compound, space group, case, theory, remark, highest stable charge state [e]
InAl3As4, "P-43m, No. 215", "Ir_Al, atomically ordered alloy", DD-RSH-CAM, a charge may not be stable, 2